Calculated properties

At the r2SCAN level, Ca2ZnN [Cmcm, no. 63] shows an unscreened intraband plasma energy of 3.25 eV, a lowest bare plasma energy over all polarisations of 0.55 eV, a ħω of the lowest plasmon of 11.07 eV, a solar absorptivity of the opaque material of 54 %, a VLT (10 nm film) of 41 % and a width of the photon-energy range with hyperbolic dispersion of 0.47 eV.
At the r2SCAN level, LaScZn2 [P4/mmm, no. 123] shows an unscreened intraband plasma energy of 3.78 eV, a lowest bare plasma energy over all polarisations of 3.12 eV, a ħω of the lowest plasmon of 12.23 eV, a plasmonic figure of merit −ε′/ε″ at 633 nm of 0.01, a solar absorptivity of the opaque material of 41 % and a VLT (10 nm film) of 22 %.
According to r2SCAN, HfGaGe [Cmcm, no. 63] has an unscreened intraband plasma energy of 5.20 eV, a lowest bare plasma energy over all polarisations of 4.18 eV, a ħω of the lowest plasmon of 17.46 eV, a solar absorptivity of the opaque material of 43 %, a VLT (10 nm film) of 19 % and a width of the photon-energy range with hyperbolic dispersion of 0.00 eV.
According to r2SCAN, HfRuSn [P-62m, no. 189] has an unscreened intraband plasma energy of 1.39 eV, a lowest bare plasma energy over all polarisations of 1.33 eV, a ħω of the lowest plasmon of 17.48 eV, a solar absorptivity of the opaque material of 51 %, a VLT (10 nm film) of 17 % and a width of the photon-energy range with hyperbolic dispersion of 0.00 eV.
According to r²SCAN+rVV10, BiIn2Se4 [Imma, no. 74] has an unscreened intraband plasma energy of 3.11 eV, a lowest bare plasma energy over all polarisations of 2.71 eV, a ħω of the lowest plasmon of 1.08 eV, a width Δ(ħω) of the transparency band above the plasmon of 0.00 eV, a solar absorptivity of the opaque material of 67 % and a VLT (10 nm film) of 50 %.
At the r2SCAN level, BaAu10In2 [Fmmm, no. 69] shows an unscreened intraband plasma energy of 4.48 eV, a lowest bare plasma energy over all polarisations of 3.80 eV, a plasmonic figure of merit −ε′/ε″ at 633 nm of 0.85, a solar absorptivity of the opaque material of 29 %, a VLT (10 nm film) of 28 % and a width of the photon-energy range with hyperbolic dispersion of 0.00 eV.
At the r2SCAN level, YPd4CuIn2 [R-3m, no. 166] shows an unscreened intraband plasma energy of 5.73 eV, a lowest bare plasma energy over all polarisations of 4.20 eV, a ħω of the lowest plasmon of 11.51 eV, a plasmonic figure of merit −ε′/ε″ at 633 nm of 0.56, a solar absorptivity of the opaque material of 36 % and a VLT (10 nm film) of 39 %.
At the r2SCAN level, Zr2ZnAs [Amm2, no. 38] shows an unscreened intraband plasma energy of 3.67 eV, a lowest bare plasma energy over all polarisations of 3.12 eV, a ħω of the lowest plasmon of 17.43 eV, a solar absorptivity of the opaque material of 51 %, a VLT (10 nm film) of 33 % and a width of the photon-energy range with hyperbolic dispersion of 0.00 eV.
At the r2SCAN level, beta-SrSi2 [I41/amd] shows an unscreened intraband plasma energy of 3.65 eV, a lowest bare plasma energy over all polarisations of 2.86 eV, a ħω of the lowest plasmon of 13.89 eV, a plasmonic figure of merit −ε′/ε″ at 633 nm of 0.33, a solar absorptivity of the opaque material of 44 % and a VLT (10 nm film) of 42 %.
At the r²SCAN+rVV10 level, Ca3Pt2Bi3 [Cmcm] shows an unscreened intraband plasma energy of 2.61 eV, a lowest bare plasma energy over all polarisations of 2.19 eV, a ħω of the lowest plasmon of 12.49 eV, a solar absorptivity of the opaque material of 53 %, a VLT (10 nm film) of 31 % and a width of the photon-energy range with hyperbolic dispersion of 0.00 eV.
At the r2SCAN level, Sr2InGa2 [C2/m] shows an unscreened intraband plasma energy of 2.63 eV, a lowest bare plasma energy over all polarisations of 1.88 eV, a ħω of the lowest plasmon of 11.27 eV, a solar absorptivity of the opaque material of 46 %, a VLT (10 nm film) of 21 % and a width of the photon-energy range with hyperbolic dispersion of 0.00 eV.
According to r2SCAN, B33 HfNi [Cmcm, no. 63] has an unscreened intraband plasma energy of 3.88 eV, a lowest bare plasma energy over all polarisations of 3.56 eV, a ħω of the lowest plasmon of 15.93 eV, a plasmonic figure of merit −ε′/ε″ at 633 nm of 0.05, a solar absorptivity of the opaque material of 41 % and a VLT (10 nm film) of 24 %.
According to r2SCAN, B2 MgAu has an unscreened intraband plasma energy of 9.00 eV, a ħω of the lowest plasmon of 7.66 eV, a plasmonic figure of merit −ε′/ε″ at 633 nm of 2.3, a solar absorptivity of the opaque material of 14 %, a VLT (10 nm film) of 23 % and an average interband ε₂ between 800 and 2500 nm of 20.
According to r2SCAN, TiV5Mo4 [P4/mmm, no. 123] has an unscreened intraband plasma energy of 5.53 eV, a lowest bare plasma energy over all polarisations of 3.86 eV, a ħω of the lowest plasmon of 10.90 eV, a plasmonic figure of merit −ε′/ε″ at 633 nm of 0.01, a solar absorptivity of the opaque material of 34 % and a VLT (10 nm film) of 16 %.
At the r2SCAN level, CaLaPd8B2 [P6/mmm, no. 191] shows an unscreened intraband plasma energy of 4.08 eV, a lowest bare plasma energy over all polarisations of 3.54 eV, a ħω of the lowest plasmon of 22.77 eV, a plasmonic figure of merit −ε′/ε″ at 633 nm of 0.11, a solar absorptivity of the opaque material of 42 % and a VLT (10 nm film) of 27 %.
According to r2SCAN, La2AgAl6Si4 [R-3m] has an unscreened intraband plasma energy of 3.78 eV, a lowest bare plasma energy over all polarisations of 1.61 eV, a ħω of the lowest plasmon of 14.28 eV, a solar absorptivity of the opaque material of 49 %, a VLT (10 nm film) of 23 % and a width of the photon-energy range with hyperbolic dispersion of 0.15 eV.